| compound | space group | system | method | remark | result |
|---|---|---|---|---|---|
| Zr5Pb3O | P63/mcm | neutral Pb-on-Zr antisite (17-fold site), 36-atom cell, from the pure elements | PBEsol | - | E_f 2.22 eV |
| Ti8In | I4/mmm | (100) surface, 17.7 Å film | r2SCAN | - | surface energy σ 2.27 J/m² |
| PbSnCdBeAs4 | C2 | - | r2SCAN | - | a 8.302 Å; unit-cell parameter b 12.00 Å; cell length c 5.871 Å; density 5.997 g/cc; mean nearest-neighbor separation 2.434 Å; mean separation ⟨d⟩ between tin and its 4 closest neighbors 2.651 Å |
| TiPtSi (titanium platinum silicide) | Pnma | neutral C_i, 24-atom cell, from the pure elements | rMS-RPBEl | doubtful: it includes the strain energy of another functional's geometry | E_f 2.21 eV |
| Sr2NiGe2 | C2/m | - | r2SCAN+SOC | - | DOS within ~0.2 eV of EF 0.621 states/eV per atom |
| SnLa4SbSe2 | P2/m | - | AM05 | doubtful | DOS within ~0.4 eV of EF 0.381 states/eV per atom |
| Ti-Ni compound TiNi2 | P63/mmc | Co_Ni (site 1 of 2), 1 in 24 | r2SCAN | - | DOS within ~0.4 eV of EF 1.284 states/eV per atom |
| Ni-Ag-Al compound Ni2AgAl3 | P4/mmm | (110) facet, 4.1 Å film | r2SCAN | doubtful | DOS within ~0.2 eV of EF 0.499 states/eV per atom |